Compound, Symmetry, Case, Method, Result
CdGePAs, R3m, -, SevenNet-l3i5 (machine-learned potential), second-order elastic constant C44 14.82 GPa; ν_VRH 0.338; longitudinal wave velocity of the polycrystalline aggregate 3.801 km s⁻¹; transverse acoustic velocity vT in polycrystalline form 1.879 km s⁻¹; θD^el 212.9 K
ordered GeS0.5Te0.5, No. 8, -, DFT (PBE), separation of the closest pair of atoms 2.500 Å
ZrNiSi2, No. 31, "(100) face, film thickness 3.9 Å", DFT (PBE), WF 4.34 eV
delta-ZrH2, Fm-3m, -, DFT (PBE), calculated E_gap 0.00 eV
Cd3Hg3SeS2Te3, No. 8, -, Stillinger-Weber (force field), transverse acoustic velocity vT in polycrystalline form 1.730 km s⁻¹; θD^el 186.3 K
MgZnSe2, R3m, "(11-20) surface, 4.1 Å film", PBE+D3, ionization potential 6.04 eV
MgSc2GeO6, No. 14, "(010) face, film thickness 8.0 Å", PET-OMAD-S (machine-learned potential), specific surface energy 1.52 J m-2
Cd2HgF6, No. 71, "(100) face, film thickness 7.7 Å", DFT (PBEsol), specific surface energy 0.51 J m-2